- amorphous InGaZnO4, Ga atom (bonded to 4 O; 2.71 Å from the defect) at an O vacancy (charge +2; the missing O was bonded to 1 In and 2 Zn; nearest metals In at 2.2 Å, Zn at 2.4 Å, Zn at 2.5 Å, Ga at 2.7 Å and Ga at 2.8 Å): HSE06 on r2SCAN geometries (remark: such values missed their lab check; a learned potential made the glass) ⁷¹Ga QCC (C_Q) 26.0 MHz
- amorphous multicomponent oxide with In, Ga and Zn cations in a mole ratio of 1:2:1, O atom (bonded to 3 Ga; 3.87 Å from the defect) at an O vacancy holding two H (charge +2; as one H on metal and a hydroxyl; the missing O was bonded to 1 Ga and 3 Zn; nearest metals Zn at 1.8 Å, Zn at 1.9 Å, Zn at 2.1 Å, Ga at 2.4 Å and In at 3.4 Å): DFT-r2SCAN (remark: such values missed their lab check; a learned potential made the glass) C_Q (e²qQ/h) of ¹⁷O 6.26 MHz, electric field gradient asymmetry parameter 0.37
- S_ad on free-standing ML phosphorene: DFT-HSE06 (remark: not checked against measurements) binding energy of the free neutral atom to the sheet (positive if bound) 2.79 eV
- bare Ru(0001) slab, reaction Ti(NMe2)4 → C8H23N4Ti* + H* (by C-H scission; Ti(NMe2)4 = tetrakis(dimethylamido)titanium) at a full inhibitor layer of acetic acid (bound by AcOH → C2H3O2* + ½ H2; 7.6 per nm²), less one molecule per cell,, 1.57 nm² cell: r2SCAN+rVV10 (remark: not checked against measurements) energy of the transition state with respect to the separated reactants 0.61 eV, transition-state energy relative to the adsorbed state 1.20 eV, ΔE‡ shift of the TS level by the inhibitor (inhibited − uninhibited, best site on each) 3.96 eV
- Mg interstitial in a-GeO₂, charge +2, mean over cells: HSE06 on r2SCAN geometries (remark: not checked against measurements; a learned potential made the glass) Em (10 Å, from lowest-energy site) 1.42 eV
- gas-phase ion-pair formation e⁻ + CF3CF=CHF → CF3CFCF⁺ (rearranged) + H⁻ + e⁻, parent molecule: (Z)-1,2,3,3,3-pentafluoropropene: B2GP-PLYP-D3(BJ)//ωB97X-D3(BJ) (remark: not checked against measurements) 0 K thermochemical limit for the reaction 11.78 eV
- the transition state in the aqueous cleavage of the Si-O bond of Si(CH3)2-O in the ring Si(CH3)2O(SiH2O)2 (a cluster model of a low-k organosilicate) by acid hydrolysis with H3O⁺, 3 further explicit waters, etchant at 1 mol/L, direct path with no adduct; at this point: Si-O forms, Si-O breaks and 2 H transfers: B3LYP-D4/C-PCM Si-O bond distance (bond to the leaving group) 1.902 Å, imaginary frequency magnitude 495 cm⁻¹, silicon–oxygen separation along the forming bond 2.127 Å, entering group–reaction centre–leaving group angle 177 degrees
- gas-phase dissociative ionization e⁻ + HfCl4(py) → HfCl4⁺ + pyridine + 2 e⁻, py: pyridine: B2GP-PLYP-D3(BJ)//ωB97X-D3(BJ) (remark: not checked against measurements) 0 K thermochemical limit for the reaction 12.53 eV
- NiF⁺ formation from gas-phase NiOF (e⁻ + NiOF → NiF⁺ + O + 2e⁻): r2SCAN-D4//ωB97X-D3(BJ) (remark: not checked against measurements) 0 K thermochemical limit for the reaction 13.78 eV
- amorphous ternary oxide containing indium and zinc in a mole ratio of 1 to 1, O atom (bonded to 2 In and 2 Zn; 3.35 Å from the defect) at interstitial H (charge -1; as a hydroxyl; nearest metals Zn at 2.5 Å, Zn at 2.5 Å, Zn at 2.6 Å, In at 2.6 Å and In at 2.6 Å): DFT-r2SCAN (remark: not checked against measurements; a learned potential made the glass; metals trap two of the electrons, and in HSE06 such forms are almost never as stable as charge +1; without the cell's charged background, about 0.2 eV higher per unit of positive charge; with the core hole its sign may differ) initial-state contribution to the O 1s binding energy shift from the average over O atoms in the defect-free film 0.03 eV, initial-state oxygen 1s core-electron binding energy minus that of the same atom without the defect 0.07 eV
- β-Si₃N₄(0001) surface with 6.0 NH₂/nm² and 6.0 NH/nm², recoil ejection of NH from the surface, kick along the outward normal to the group NH as a whole, which has 2 N-Si bonds to the surface and whose N lies 2.35 Å below the highest atom, 1.50 nm² cell at 0 K, one trajectory after a recoil of 11.26 eV: r2SCAN molecular dynamics backward pull on the NH unit 4.62 fs into the trajectory 6.39 eV/Å, backward pull on the NH unit 10.01 fs into the trajectory 6.33 eV/Å, backward pull on the NH unit 16.68 fs into the trajectory 3.47 eV/Å, backward pull on the NH unit 25.04 fs into the trajectory 1.29 eV/Å, backward pull on the NH unit 35.51 fs into the trajectory 1.53 eV/Å, backward pull on the NH unit 50.56 fs into the trajectory 1.08 eV/Å
- fluorinated α-Al2O3(0001), with 10.2 F per nm², reaction Al(CH3)2* + F* + CH4(g) → Al(CH3)3* + HF(g) at a top Al atom (originally bonded to 3 F and 3 O), in a rebuilt form of the surface, 1.37 nm² cell: rev-vdW-DF2//r2SCAN+rVV10 (remark: not checked against measurements; a state may be metastable; the starting site has a lower form; the surface has many rebuilt forms, and lower ones may exist) ligand-uptake reaction energy 2.11 eV
- aluminum-doped wurtzite Ga₀.₇₅Sc₀.₂₅N (8.33% of cation sites), stress-free, one quasi-random Ga32Sc12Al4N48 cell: DFT (LDA) (remark: not checked against measurements) electromechanical coupling factor kt² 8.6 %
- amorphous In-Ga-Zn oxide (In:Ga:Zn = 5:1:6), H atom (neighbours Ga at 1.78 Å (which has 4 O); nearest O at 1.94 and 2.50 Å) at interstitial H (charge 0; as H on metal; nearest metals Ga at 1.8 Å, Zn at 2.6 Å, Zn at 2.7 Å, Ga at 2.7 Å and In at 3.1 Å): LAK on r2SCAN geometries (remark: a learned potential made the glass; this form is never the stable one in HSE06) s-channel spin population in the atom's projector augmented-wave sphere 0.233 electrons
- reaction Mo(CH2CHCH2)Cp(CO)2(g) + 14/3 O3(g) → Mo(s) + 6 CO2(g) + 4 CO(g) + 5 H2(g): r2SCAN+rVV10//rev-vdW-DF2 (remark: this method missed its lab check, putting depositions too far uphill) ΔE_elec of reaction -31.07 eV, reaction free energy at 200 °C with each gas at 1 bar -37.93 eV, reaction free energy at 300 °C with each gas at 1 bar -39.17 eV, reaction free energy at 400 °C with each gas at 1 bar -40.42 eV
- CoSi₂ [Fm-3m, no. 225], fluorite-type structure, under a constant hydrostatic tension of 2 GPa, in tension along [100], other stresses relaxed, stress and strain counted from the hydrostatic state: RPBE (remark: past the first instability in r2SCAN) true axial stress σt under 45% tensile strain 31.8 GPa, true axial stress σt under 47.5% tensile strain 32.3 GPa, true axial stress σt under 50% tensile strain 32.6 GPa, true axial stress σt under 52.5% tensile strain 32.8 GPa, true axial stress σt under 55% tensile strain 32.9 GPa, true axial stress σt under 57.5% tensile strain 32.8 GPa
- pair of neutral Sc and Sn atoms in vacuum, lowest electronic state found, spin-unrestricted: scalar-relativistic PBE0 (remark: unlike r2SCAN's) net number of unpaired electrons at 2.4 Å 3
- the gas-phase dissociative electron attachment e⁻ + WO2I2 → WO2I + I⁻: ωB97M-V//ωB97X-D3(BJ) (remark: not checked against measurements) 0 K thermochemical limit for the reaction 0.13 eV
- gas-phase reaction BBr3(PH3) → BBr3 + PH3: CCSD(T)//PBE0-D3(BJ) BDE at 298 K 44.6 kJ mol⁻¹
- gas-phase reaction IrF3 + H2 → IrHF2 + HF: transition-state theory on ωB97M(2)//PBE0-D3(BJ) (remark: not checked against measurements; oxidative addition wasn't searched) common logarithm of the pseudo-unimolecular rate constant in s⁻¹ at 200 °C with the co-reactant at 100 Pa 2.3, common logarithm of the pseudo-unimolecular rate constant in s⁻¹ at 300 °C with the co-reactant at 100 Pa 2.6, common logarithm of the pseudo-unimolecular rate constant in s⁻¹ at 400 °C with the co-reactant at 100 Pa 2.8
- single Ga atom on free-standing graphene with a C monovacancy whose 3 edge atoms are substituted by N, where it lands: r2SCAN+rVV10 (remark: this method missed its lab check) vertical distance from the sheet midplane 1.58 Å
- the reaction SiHBr3* → SiBr3* + H* on Si-terminated TaSi2(10-12): RPBE//rev-vdW-DF2 (remark: not checked against measurements) reaction energy with each species adsorbed separately -0.59 eV
- the reaction Al(CH3)3F* + RhF5* → Al(CH3)2F* + Rh(CH3)F5* on Al/Rh-terminated RhAl(110): rev-vdW-DF2 (remark: this method missed its lab check; only an estimate, as no saddle converged; further bonds break past the saddle) reaction barrier referenced to the separately adsorbed reactants 1.54 eV
- CCCC adsorbate on Al₃Ta(110), Al-terminated: rev-vdW-DF2 minimum bond length from adsorbed-species carbon to surface aluminum 1.92 Å, minimum bond length from adsorbed-species carbon to surface tantalum 2.26 Å, longest carbon-carbon bond length in the adsorbate 1.48 Å